crystal	symmetry	method	result
Co10AlB3	Fm-3m	r2SCAN meta-GGA	shortest Co–B bond length 2.02 angstrom; shortest Co–Al bond length 2.36 angstrom
ordered Hf₀.₅Ti₀.₅Nb₃	Cmmm, no. 65	r2SCAN meta-GGA	volume 18.3 A^3/atom
TaZn8	I4/mmm	r2SCAN meta-GGA	5d-projected local density of states at the Fermi level per eV per tantalum atom 1.47; 3d-projected local density of states at the Fermi level per eV per zinc atom 0.013
C13H18N4O2	P-1	HSE06 hybrid DFT	calculated band gap 4.85 eV
Ag2 F6 P1	C2/c, no. 15	r2SCAN meta-GGA	elastic constant C11 85.3 GPa; elastic constant C12 45.4 GPa; elastic constant C13 19.6 GPa; elastic constant C22 79.8 GPa; elastic constant C23 12.7 GPa; elastic constant C33 55.5 GPa
Ge1 Na2 S4 Th1	P2/m, no. 10	HSE06 hybrid DFT	calculated band gap 2.20 eV
Sc-Mg-Sn compound ScMgSn	I4/mmm, no. 139	r2SCAN meta-GGA	B_0 65 GPa
Ti-Rh-Cu-Al compound TiRhCuAl	F4̄3m, no. 216	r2SCAN meta-GGA	G 60.7 GPa; Young's modulus (Y) 164 GPa; Poisson ratio (ν) 0.35; ρ_calc 7.25 g/cm^3; bulk modulus (K) 179 GPa; universal anisotropy index A^U 1.6